Simulation summary

trigonal Ba1 Bi4 Mg5 in P-3m1 by r2SCAN meta-GGA → formation energy per atom -0.55 eV per atom
orthorhombic Mg4 N4 Ti1 in Cmcm by r2SCAN meta-GGA → formation energy per atom -1.08 eV per atom
La2Rh in R-3m by r2SCAN meta-GGA → formation energy per atom -0.60 eV per atom
antiperovskite Sc3InN in Pm-3m by r2SCAN meta-GGA → formation energy per atom -1.27 eV per atom
cubic As1 Ca3 Cl3 in Pm-3m by r2SCAN meta-GGA → formation energy per atom -2.32 eV per atom
orthorhombic Rh2 Si1 Zr1 in Cmcm by r2SCAN meta-GGA → formation energy per atom -1.03 eV per atom
monoclinic Co3 Ir2 in C2/m by r2SCAN meta-GGA → formation energy per atom 0.07 eV per atom
tetragonal Fe5 Ni4 in I4/mmm by r2SCAN meta-GGA → formation energy per atom -0.09 eV per atom
chalcopyrite Ga2SbAs by r2SCAN+rVV10 → formation energy per atom -0.31 eV per atom
hexagonal Hf1 Zr1 in P-6m2 by r2SCAN meta-GGA → formation energy per atom 0.01 eV per atom
Hf4CN3 in R-3m by r2SCAN meta-GGA → formation energy per atom -1.72 eV per atom
MnNi2 in I41/amd by r2SCAN meta-GGA → formation energy per atom -0.19 eV per atom
BaZrN2 in P4/nmm by r2SCAN+rVV10 → formation energy per atom -1.60 eV per atom
PbBi in P-6m2 by r2SCAN meta-GGA → formation energy per atom 0.09 eV per atom
trigonal Ba1 Pb6 Sr1 in P3m1 by r2SCAN meta-GGA → formation energy per atom -0.46 eV per atom
tetragonal Co4 Ga3 Ta1 in I4/mmm by r2SCAN meta-GGA → formation energy per atom -0.27 eV per atom